Computed values

According to AM05+SOC, MgPt2Ga (I4/mmm) has an electronic DOS in a window of about ±0.2 eV centered on the Fermi energy of 0.223 states/eV per atom and an average v_F of 10.04 10⁵ m/s.